Computed values

Calculations on Br on As's site in Ga7AlAs8 (space group F-43m) (an ordered alloy, on the 16e site with 4 Ga neighbours at a mean 2.46 Å) with DD-RSH-CAM (remark: a further charge may be stable) yield a highest thermodynamically stable charge state of 2 e and a lower limit of the stable charge states of 0.00 e.
With r2SCAN+rVV10//rev-vdW-DF2, we obtain for the reaction H2O* → OH* + H* on Al/Cu-terminated η2-CuAl(001) (axes b < c < a) (remark: the same calculation in rev-vdW-DF2 missed its lab check) an Ea from the adsorbed reactant of 0.63 eV and a transition-state energy referenced to the vapour-phase reactant of -0.26 eV.